DFT results

crystal & symmetry & system & functional & result & lab value \\
\hline
CoSnO$_2$ & R$\bar{3}$m & Sb substitutional on Sn (Sb$_{Sn}$), 1 in 7 & PBEsol & a-axis lattice constant 2.977 Å; lattice constant c 18.96 Å; ⟨d⟩ from the doped site to its 2 NNs 2.235 Å; volume change per atom 0.328 % & - \\
Al$_2$NiCo & P4/mmm & - & PBEsol & a-axis lattice constant 2.827 Å; lattice constant c 5.755 Å; crystal density 6.194 g/cm3; mean nearest-neighbour distance 2.457 Å; shortest nearest-neighbor distance 2.451 Å & - \\
ordered Ge$_{1.5}$Si$_{1.5}$N$_4$ & Pm & Al substitutional on Ge (Al$_{Ge}$) (site 2 of 3), 1 in 6 & PBEsol & a-axis lattice constant 7.827 Å; length of lattice vector b 2.992 Å; lattice constant c 7.893 Å; ⟨d⟩ from the doped site to its 4 NNs 1.814 Å; volume change per atom 0.285 % & - \\
InSb & I$\bar{4}$m2 & Pb substitutional on In (Pb$_{In}$), under +1.5% of biaxial strain in the (001) plane, 25% Pb & PBEsol & a-axis lattice constant 4.662 Å; ⟨d⟩ from the doped site to its 4 NNs 2.975 Å; volume change per atom 3.689 % & - \\
Ru$_2$TaTi & Fm$\bar{3}$m & - & PBE & a-axis lattice constant 6.258 Å; crystal density 11.68 g/cm3; mean nearest-neighbour distance 2.710 Å; shortest nearest-neighbor distance 2.710 Å & - \\
monoclinic GaInO$_3$ & C2/m & - & PBEsol & a-axis lattice constant 13.00 Å; length of lattice vector b 3.233 Å; lattice constant c 6.020 Å; crystal density 6.237 g/cm3; mean nearest-neighbour distance 1.903 Å; lattice angle β of the conventional cell 101.8 ° & - \\
Ga$_2$O$_3$ & R3m & - & PBEsol & a-axis lattice constant 3.153 Å; lattice constant c 17.91 Å; crystal density 6.056 g/cm3; mean nearest-neighbour distance 1.946 Å; average distance between Ga and its 5 nearest neighbours 1.979 Å & Ga2O3 (α, R-3c): density = 6.44 g/cm³ (X-ray density) \\
cubic Ag$_2$O & - & - & PBEsol & a-axis lattice constant 4.704 Å; crystal density 7.394 g/cm3; mean nearest-neighbour distance 2.037 Å; shortest nearest-neighbor distance 2.037 Å & a = 4.72 Å (cuprite), density = 7200 kg/m³, or 7.2 g/cm³ \\
NiCu2Al & F-43m & - & PBEsol & a-axis lattice constant 5.701 Å & - \\
Sb2SeTe2 & P1 & - & r²SCAN+D3(BJ) & a-axis lattice constant 4.196 Å; length of lattice vector b 7.260 Å; lattice constant c 10.41 Å & - \\
ordered Sc$_{0.75}$Al$_{0.25}$N & Cmmm & O substitutional on N (O$_{N}$) (next to 1 Al and 5 Sc), 1 in 16 & PBEsol & a-axis lattice constant 6.158 Å; length of lattice vector b 8.838 Å; lattice constant c 3.087 Å; ⟨d⟩ from the doped site to its 6 NNs 2.239 Å; volume change per atom -0.290 % & - \\
ordered Hf$_{0.6}$Zr$_{0.4}$N & C2/m & - & r2SCAN & a-axis lattice constant 5.562 Å; length of lattice vector b 3.217 Å; lattice constant c 13.30 Å & - \\